First-principles data

Task: estimate the B3LYP-D4/C-PCM result for the second transition state for Ti–O bond cleavage in Ti(OH)3-OTi(OH)3 (TiO2 cluster model) by HF in aqueous solution (1 further explicit water, etchant at 1 mol/L, a path on which the metal first binds the new group; at this point: Ti-O breaks).
Answer: distance between the central Ti and the leaving O 2.840 angstrom and magnitude of the imaginary frequency ν‡ 61 1/cm